{"compound": "α-cristobalite SiO2(101) with 4.9 Q³ silanols/nm²", "system": "C atom (in C6H19N3Sb; bonded to 3 H and N; C-N 1.45 Å; one of 4 alike) of reacted Sb(NMe2)3 (turned into C6H19N3Sb (with H from the slab, on O)), 0.61 nm⁻² coverage", "method": "r2SCAN ΔSCF on r2SCAN+rVV10 geometries", "remark": "its lab check passed, but had no case like this; other products may be lower; less sure, as electrons probably drifted into a level that the hole pulls down", "binding energy E_b of the carbon 1s level with respect to the vacuum level of the surface without adsorbates (calibrated to one measured line) [eV]": 291.29}
{"compound": "Ru(0001) slab with an ordered (2×2) overlayer of O adatoms in threefold hcp positions (¼ monolayer)", "system": "C atom (bonded to 3 H and C; one of 2 alike) of intact adsorbed iPrOH, 0.99 nm⁻² coverage", "method": "r2SCAN ΔSCF on r2SCAN+rVV10 geometries", "remark": "the hole is probably overscreened in this small cell", "C 1s XPS peak position on a Fermi-referenced binding-energy scale calibrated with one measured line [eV]": 285.10}